Simulation summary

- K2NaY5Bi4Se2 (space group R-3m): r2SCAN+rVV10 E_form -1.21 eV atom⁻¹
- Ni13Ir8Al2B6 (space group Fm-3m): r2SCAN E_form -0.29 eV atom⁻¹
- ordered Mg2.5Zn0.5NiSbTe2 (space group R3m): r2SCAN+rVV10 total magnetic moment per atom 0.00 μB per atom
- MgZn2Te2Se (space group P3m1): HSE06 calculated E_g (direct) 2.35 eV
- KBaSrLaTi4O12 (space group Pmm2): HSE06 total magnetic moment per atom 0.00 μB per atom
- La4YON4 (space group I4/m), (001) surface plane: r2SCAN+rVV10 WF 1.93 eV
- Ti30Si6Sb18O (space group P-62m), no spin: r2SCAN E_form -0.65 eV atom⁻¹
- c-BP: the study of doping limits (r2SCAN+rVV10, against HSE06's band edges) depth of the n-type pinning level below the bottom of the conduction band -1.00 eV, p-type doping limit relative to the valence band maximum -0.96 eV
- tau4-FeAl3Si2 (space group Pbcn): r2SCAN modulus of rigidity (G) 90 GPa, elastic modulus (E) 217 GPa
- Hf9TiSnO21 (space group P-1): r2SCAN area-averaged γ of the equilibrium crystal shape (ECS) 0.60 J m⁻², proportion of the equilibrium particle surface occupied by the dominant facet type 68 %, flatness of the Wulff construction 4.33, crystal elongation from the Wulff construction 1.07, Wulff crystal sphericity 0.62, formation energy of a 5 nm nanoparticle -3.493 eV atom⁻¹
- Cu2CdSiS4 (space group Pc): r2SCAN+rVV10 total magnetic moment per atom 0.00 μB per atom
- Cs2HgSiTe4 (space group C2): r2SCAN+rVV10 modulus of rigidity (G) 6 GPa, elastic modulus (E) 16 GPa
- ZnB12H12 (space group C2/c): r2SCAN cell volume per atom 10.5 Å³/atom
- La2IrTe (space group R-3m): r2SCAN+rVV10 modulus of rigidity (G) 31 GPa, elastic modulus (E) 81 GPa
- ringwoodite (Mg2SiO4): G₀W₀@r2SCAN calculated G0W0+SOC direct band gap 8.66 eV, calculated E_g,dir − E_g (G0W0+SOC) 0.02 eV
- HoErReB6 (space group Pbam): r2SCAN+rVV10 bulk modulus B 224 GPa